Calculated properties

When an In atom (bonded to 5 O; 2.51 Å from the defect) at interstitial H (charge -1; as a hydroxyl; nearest metals In at 2.5 Å, Zn at 2.5 Å, In at 2.8 Å, Ga at 2.9 Å and In at 3.0 Å) in reduced-density amorphous InGaZnO₄ (ρ = 4.75 g cm⁻³) is calculated with DFT-r2SCAN (remark: not checked against measurements; a learned potential made the glass; metals trap two of the electrons, and in HSE06 such forms are almost never as stable as charge +1; without the cell's charged background, about 0.2 eV higher per unit of positive charge; with the core hole its sign may differ), the initial-state contribution to the In 1s binding energy shift from the average over In atoms in the defect-free film is -0.12 eV and the In 1s binding energy shift in the initial-state approximation, relative to the same atom without the defect is -0.06 eV.